Calculated properties

the gas-phase dissociative electron attachment e⁻ + TaCpCl4 → TaCl4 + Cp⁻ by B2GP-PLYP-D3(BJ)//ωB97X-D3(BJ) (remark: not checked against measurements) → thermochemical threshold at 0 K 1.37 eV
CH3N(CH2)CH3 adsorbed on Mo(110) by RPBE//rev-vdW-DF2 (remark: the same calculation in rev-vdW-DF2 missed its lab check) → E_form (ref. CH4(g), NH3(g), H2(g)) 3.12 eV
CHCHO/Ru(10-11) adsorption system by r²SCAN+rVV10//rev-vdW-DF2 (remark: the same calculation in rev-vdW-DF2 missed its lab check) → E_form (ref. CH4(g), H2O(g), H2(g)) 1.53 eV
amorphous HfO2 with 6.7 OH per nm², reaction O-H* + HfCpCl3 → O-Hf(C5H5)Cl2* + HCl (HfCpCl3 = trichloro(cyclopentadienyl)hafnium) at a full inhibitor layer of bis(dimethylamino)dimethylsilane (bound by SiMe2(NMe2)2 + H* → SiC4H12N* + C2H7N; 1.7 per nm²), 1.19 nm² cell, gas at 10 Pa by transition-state theory on rev-vdW-DF2//r²SCAN+rVV10 (remark: not checked against measurements; from a constrained structure, not a true saddle; one patch of a glass that a learned potential made; with estimated vibrations) → Arrhenius activation energy of the reaction from the adsorbed state at 250 °C 0.36 eV, log10(k/s⁻¹) from the adsorbed state at 250 °C 7.6, log10 of the fraction of impinging molecules that react at 250 °C -12.5
porous organosilicate glass (SiCOH) with two methyl groups to three Si (modelled as Si27C18O45H54), one CO molecule, at one cell's bottleneck, centred 3.02 Å from the nearest atom of the undisturbed glass, closest contact O to H 2.97 Å, at the transition state by r²SCAN+rVV10 (remark: the glass is a bond-switching model; a lower path may be missing; the top is approximate, as no saddle converged) → highest harmonic normal-mode frequency of the gas species with the glass network fixed 2190 cm⁻¹, ω_harm of the guest (2nd highest mode, fixed host) 50 cm⁻¹, 3rd highest harmonic vibrational wavenumber of the guest in the rigid glass 40 cm⁻¹
reaction Al(CH3CH(CH2)CH3)2(iPr-amd)* → Al(CH3CH(CH2)CH3)2* + iPr-amd* on Al-terminated θ-CuAl2(001), iPr-amd: N,N'-diisopropylacetamidinate by optB88-vdW//rev-vdW-DF2 (remark: the same calculation in rev-vdW-DF2 missed its lab check) → forward barrier Ea,fwd, referenced to the adsorbed reactant 0.35 eV, energy of the activated complex relative to the reactant in the gas phase -0.98 eV
ligand loss from Ta(N(CH3)2)5* to give Ta(N(CH3)2)4* and N(CH3)2* on aluminum-terminated Al3Ta(110) by RPBE//rev-vdW-DF2 (remark: this method puts whole depositions too far uphill) → reaction energy E_rxn, non-interacting separate adsorbates -0.67 eV
SiCl2OCH(CH2N(CH3)2)(CH3) adsorbed on Ni/Si-terminated NiSi(010) (axes b < a < c) by rev-vdW-DF2 (remark: this method missed its lab check; the surface itself rearranges) → formation energy (against CH4(g), NH3(g), H2O(g), SiH4(g), HCl(g) and H2(g)) -0.27 eV